Simulation summary

La$_{2}$IrPt$_{3}$Si$_{4}$ (space group P$\bar{4}$m2), neutral antisite La on the Pt sublattice (4-fold site), 40-atom supercell, elemental reference states / PBEsol / formation enthalpy: 3.45 eV
trigonal Te (space group P3121), neutral Te vacancy, 27-atom cell, from the pure elements / r2SCAN (remark: doubtful: it includes the strain energy of another functional's geometry) / formation enthalpy: 0.49 eV [observed: Te (P3121): vacancy formation energy = 0.8 eV (single crystal, approximate, from quenched-in acceptor concentration attributed to vacancies, quenching)]
Pb$_{3}$CdSn$_{2}$Te$_{6}$ (space group Pm), neutral Sn-site vacancy (site 2 of 2), 24-atom supercell, elemental reference states / PBEsol / formation enthalpy: 1.26 eV
Ti$_{2}$Ni (space group I4/mcm), neutral N interstitial, 24-atom simulation cell, Ni-rich chemical potentials / mBEEF (remark: doubtful: it includes the strain energy of another functional's geometry) / formation enthalpy: -2.34 eV
MgCd$_{6}$Se$_{6}$Te (space group R3m), neutral antisite Mg on the Cd sublattice (site 5 of 6), 42-atom supercell, elemental reference states / LDA (remark: doubtful: it includes the strain energy of another functional's geometry) / formation enthalpy: -1.32 eV
In$_{5}$Al$_{3}$As$_{8}$ (space group P222), neutral Al-site vacancy (site 2 of 2), 32-atom supercell, elemental reference states / PET-MAD-S 1.6 (machine-learned potential) / formation enthalpy: 4.12 eV
Mo$_{12}$PtAg$_{2}$Al (space group P2/m), neutral antisite Mo on the Ag sublattice (site 2 of 2), 32-atom supercell, elemental reference states / PBEsol / formation enthalpy: -1.21 eV
HfSnO4 (space group Pmmm), neutral Sn vacancy (site 2 of 2), 24-atom cell, from the pure elements / optB86b-vdW (remark: doubtful: it includes the strain energy of another functional's geometry) / formation enthalpy: 12.40 eV